Simulation summary

At the B2GP-PLYP-D3(BJ)//ωB97X-D3(BJ) level, the gas-phase dissociative ionization e⁻ + SnCl(NMe2) → SnCl⁺ + NMe2 + 2 e⁻ (remark: not checked against measurements) shows a thermochemical threshold energy at 0 K of 9.99 eV.